Calculated properties

crystal  symmetry  case  method  volume [A^3/atom]
Cs2 O3 Pb1  Cmc21, #36  +1% uniaxial deformation along [001]  PET-MAD-S 1.6 (machine-learned potential)  22.8